Simulation summary

compound & space group & system & functional & remark & result \\
\hline
antipolar orthorhombic (Pbca) Hf0.5Zr0.5O2 with Ce on 6.25% of the cation sites & - & clamped to the polar phase's (111) plane at -3% biaxial strain, in its own lowest orientation, one quasi-random Hf15Zr15Ce2O64 cell & DFT (PBEsol) & not checked against measurements & shortest edge of the pseudocubic cell 4.992 Å; middle edge of the pseudocubic cell 5.031 Å; longest edge of the pseudocubic cell 5.189 Å \\
Si–Cl bond-breaking reaction of SiCl(OH)2-Cl with water in the aqueous phase & - & neat H₂O, associative path, 3 added explicit H₂O & LC-ωPBE-D3(BJ)/SMD//B3LYP-D4 & this method missed its lab check & Gibbs energy of the reactant complex relative to the separated reactants (25 °C) 6.3 kJ/mol; Gibbs energy of the first transition state relative to the separated reactants (Si-O forms, 25 °C) 40.3 kJ/mol; Gibbs energy of the intermediate relative to the separated reactants (adduct, 25 °C) 21.2 kJ/mol; Gibbs energy of the product complex relative to the separated reactants (25 °C) -23.9 kJ/mol \\
Cl occupying the oxygen site in amorphous 2:1:1 In-Ga-Zn oxide & - & on a threefold-coordinated O site with Ga (1.83, 1.84 Å) and Zn (2.03 Å) neighbors in the pristine host & HISS & a learned potential made the glass; not checked against measurements; one site in one model & transition level below conduction band (+1/-1) -0.59 eV \\
clean (111) surface of copper & - & bis(ethylcyclopentadienyl)ruthenium adsorbed on a full inhibitor layer of 1-hexyne (bound by BuCCH → C6H9* + ½ H2; 6.1 per nm²), less one molecule per cell,, simulation cell cross-section 1.48 nm² & r²SCAN+rVV10 & not checked against measurements & molecular adsorption energy (negative if bound) -0.74 eV \\
rearranged form of fluorinated rutile TiO2(110), with terminal F and bridging F, after replacing 1.7 O per nm² by 2 F each & - & reaction O(surface) + F2(g) → 2 F(surface) + 1/2 O2(g), 1.15 nm^2 surface supercell & HSE06//r²SCAN+rVV10 & not checked against measurements; a rebuilt layer, which a real surface needn't reach; sensitive to the slab's thickness & mean reaction energy (from zero up to this coverage) -4.13 eV \\
organosilicate glass (SiCOH) with CH3/Si = 2/3 (Si27C18O45H54 model) & - & one HF molecule & PBE0-D3(BJ) on r²SCAN+rVV10 geometries & not checked against measurements; the glass is a bond-switching model; in some cells what the saddle joins is unconfirmed, or a lower path may be missing, or the top is approximate, as no saddle converged, or the gas only turns or shifts at the saddle, or one of the path's saddles is unconfirmed, so the barrier may be too low & barrier to permeation (highest point of the easiest path through the glass, relative to the free gas, median over 5 cells) -0.15 eV; barrier to diffusion (highest point of the easiest path through the glass, relative to the lowest site, median over 5 cells) 0.34 eV \\
bare a-InGaZnO4 & - & surface O atom (bonded to Ga, and to Si of the adsorbate; 0.4 Å above the adsorbate-free surface's top heavy atom) beside reacted trisilylamine (split into H8NSi3 (on O and Zn) and H (on Ga)), θ = 0.86 nm⁻² & r²SCAN+rVV10 & one small patch, and a learned potential made the glass; other products may be lower & bond length O-Ga 1.82 Å; bond length O-Si (to the adsorbate) 1.59 Å \\
aqueous ligand exchange reaction [MoO3(O2)]²⁻ + H2O2 → [MoO2(O2)2]²⁻ + H2O & - & ligand, in any protonation state: peroxide & ωB97M-V/SMD//B3LYP-D4 with no outer waters & not checked against measurements, and ωB97M-V/SMD's mean absolute error on binding constants is 8.1 log units & log10 of the equilibrium constant at 25 °C 4.5; standard Gibbs energy of reaction at 25 °C -25.4 kJ/mol \\
pseudomorphic Zn overlayer on Ir(111) & - & - & rev-vdW-DF2 & the same calculation in r2SCAN+rVV10 missed its lab check on wetting & energy per atom to add monolayer 1 from the unstrained bulk metal (negative if it wets) -0.82 eV; energy per atom to add monolayer 2 from the unstrained bulk metal -0.09 eV; energy per atom to add monolayer 3 from the unstrained bulk metal -0.02 eV; change in surface energy from the first monolayer, against the bulk metal -2.04 J/m²; binding energy per atom of the first monolayer against free atoms (positive if bound) 1.93 eV; energy per atom to bury the first monolayer under the substrate's top layer 0.42 eV \\
YRh2Si2 & I4/mmm & - & r²SCAN + Boltzmann transport & this method missed its lab check & phonon-limited resistivity at 673 K (along a) 57.3 μΩ cm; phonon-limited resistivity at 673 K (along c) 27.3 μΩ cm; phonon-limited resistivity at 673 K (averaged over directions) 41.9 μΩ cm \\
amorphous phosphosilicate with a 1:8 phosphorus-to-silicon atom ratio (represented by Si32P4O74) & - & reaction P-O + HF → P-F + H-O of one molecule with one P-O bond, local environment of one typical 1.55 Å bond: 4 O around the attacked P, 1 P and 1 Si around the departing O, with a 147° bond angle at the latter & transition-state theory on r²SCAN+rVV10 & not checked against measurements; the glass is a bond-switching model; other bonds change too; the highest of 3 saddles; the H passes by way of another atom; a higher saddle may lie on the way; no tunnelling or back reaction & log10 of the prefactor in s⁻¹ (including the zero-point term, 900 °C) 13.0 \\
an adlayer of atomic Al on Ru(10-15) & - & 1.35 nm² cell & rev-vdW-DF2 & lies above a mixture of thinner and denser layers in rev-vdW-DF2 & work function (8.9 per nm²) 4.50 eV; mean Bader charge per adsorbate (8.9 per nm²) 0.99 e \\
gaseous InHMe2 & - & name: hydridodimethylindium & PBE0-D3(BJ)//ωB97X-D3(BJ) & not checked against measurements & vertical ionization energy 9.14 eV; adiabatic ionization energy 8.24 eV; adiabatic electron affinity 0.32 eV; anion vertical detachment energy 0.99 eV \\
gas-phase dissociation SiMe2Br → SiMe2 + Br & - & - & B2GP-PLYP-D3(BJ)//ωB97X-D3(BJ) & not checked against measurements & bond dissociation energy at 0 K 3.15 eV \\
amorphous Ga2O3 & - & O atom (of those within 4 Å) whose 1s level changes most at interstitial H (charge -1) & r²SCAN ΔSCF & not checked against measurements; a learned potential made the glass; without the cell's charged background, about 0.2 eV higher per unit of positive charge; some sites aren't minima in HSE06; some sites include a lasting rearrangement of the glass; most sites probably have a lower form & core-level O 1s binding-energy shift (relative to its element's mean in the defect-free film, mean over 16 sites) -0.38 eV; core-level O 1s binding-energy shift (relative to its element's mean in the defect-free film, lowest of 16 sites) -1.41 eV; core-level O 1s binding-energy shift (relative to its element's mean in the defect-free film, highest of 16 sites) 0.58 eV \\
P6₃mc phase of GaN with 1.39% of its gallium atoms replaced by magnesium (6.1×10²⁰ cm⁻³) & - & neutral dopants in a periodic supercell, undoped r2SCAN lattice parameters, without SOC & r2SCAN meta-GGA & the same calculation in HSE06 missed its lab check & rise of the absorption edge 0.163 eV; optical effective mass of the holes 1.59 m_e; unscreened plasma energy 0.727 eV \\